Calculated properties

Compound & Symmetry & Case & Method & Result \\
\hline
(010) BaAg$_5$Ga$_2$ surface & #71 & 3.8 Å film & r²SCAN & density of states within about 0.2 eV of the Fermi level 0.413 states/eV per atom \\
Ti$_2$MnTe$_6$ & #12 & atomically thin sheet, 2 layers & r2SCAN+rVV10 & density of states within about 0.2 eV of the Fermi level 0.363 states/eV per atom; spin polarisation near the Fermi level 53.96 %; largest spin moment on one atom 3.621 μB \\
(001) CaIrGa$_4$ surface & #51 & 20.7 Å film & HSE & density of states within about 0.2 eV of the Fermi level 0.304 states/eV per atom \\
RhAl6Ge2 & P-62m & - & GGA-PBEsol & density of states within about 0.2 eV of the Fermi level 0.209 states/eV per atom; shear modulus (Hill average) 57.03 GPa; Young's modulus (Hill average) 143.6 GPa; elastic constant C11 189.8 GPa; elastic constant C12 75.85 GPa; elastic constant C13 49.38 GPa \\
Mg2Rh & - & (110) film, about 11 Å thick, with Ti for the outermost Mg & r²SCAN & density of states within about 0.2 eV of the Fermi level 0.715 states/eV per atom \\
RuCo3 & P-3m1 & (10-10) surface, 4.4 Å film & r²SCAN & density of states within about 0.2 eV of the Fermi level 0.954 states/eV per atom; spin polarisation near the Fermi level -51.58 %; largest spin moment on one atom 2.111 μB \\
CaScZnGa & - & (110)-oriented film, about 7 Å thick, with La for the outermost Ca & MS-PBEl & density of states within about 0.2 eV of the Fermi level 0.803 states/eV per atom \\
(001) Hf$_6$CuZn$_5$ surface & #71 & 6.9 Å film & r²SCAN & density of states within about 0.2 eV of the Fermi level 0.956 states/eV per atom \\
TiPdNiGa & F-43m & - & GGA-PBEsol & density of states within about 0.2 eV of the Fermi level 0.827 states/eV per atom; mean Fermi velocity 2.830 10⁵ m/s; shear modulus (Hill average) 31.19 GPa; Young's modulus (Hill average) 88.53 GPa; elastic constant C11 192.2 GPa; elastic constant C12 178.2 GPa \\
SrMg2Pt & Cmcm & (001) surface, 8.1 Å film & v2-sregTM & density of states within about 0.2 eV of the Fermi level 0.578 states/eV per atom \\
YScAgCu & - & (110)-oriented film, about 10 Å thick & LDA & density of states within about 0.2 eV of the Fermi level 0.957 states/eV per atom \\
(100) NiSn$_2$ surface & #62 & 10.1 Å film & r2SCAN+rVV10 & density of states within about 0.2 eV of the Fermi level 0.603 states/eV per atom \\